formula & case & functional & remark & a$_{iso}$(²⁷Al) [MHz] & ²⁷Al anisotropic hyperfine constant b (A∥ = a + 2b) [MHz] \\
\hline
AlN (aluminum nitride) & O–O complex (O$_{N}$–O$_{N}$), charge -1, spin 1/2, about C1 symmetry, nucleus: Al with 4 N at 1.87 to 1.90 Å, 3.2 Å from the atom with the most spin & r2SCAN on HSE06 geometries & this charge is never the stable one; the isotropic part lacks core polarization & 29.6 & 1.53 \\
α-alumina & Na substituting for Al, charge -1, spin 1/2, about C1 symmetry, nucleus: Al with 6 O at 1.81 to 2.04 Å, 1.88 Å from the atom with the most spin & PBEsol on HSE06 geometries & the isotropic part lacks core polarization & -17.1 & 0.49 \\